Computed values

DFT (PBEsol) predicts that a Bi_{Hf} center in HfZrTi₂O₈ [Cmm2, #35] (1/4 substitution) (remark: doubtful: two programs disagree under PBEsol) has a substitution energy of 8.1 eV.
DFT (r2SCAN) predicts that Co substituting for Ni in NiAl [R-3m] (1 in 16) has a substitution energy of 0.6 eV.
PET-OMat-S (machine-learned potential) predicts that a Te_{I} center in K₃ClI₂ [P-3m1, #164] (1/8 substitution) has a substitution energy of 2.3 eV.
DFT (r2SCAN) predicts that a Te_{Se} center in rock-salt yttrium monoselenide [Fm-3m, #225] (1/16 substitution) has a substitution energy of 1.2 eV.